We ran r²SCAN+rVV10 on a loss peak (mostly the O-H stretch of weakly hydrogen-bonded OH bonded to Si; the lower in wavenumber of 2 such) in the infrared difference spectrum (after less before, reacting groups only, field normal to the surface, 20 cm-1 line width) of the step O-H* + Hf(MeCp)2Me(OMe) → O-Hf(MeCp)Me(OMe)* + MeCpH on alpha-cristobalite SiO2 (101) surface carrying 4.9 × 10¹⁴ single silanols/cm² (1.6 nm² cell) (remark: not checked against measurements; the product may have lower forms) and found that its I_IR lost per cell (one line of equal height) is 18 km/mol.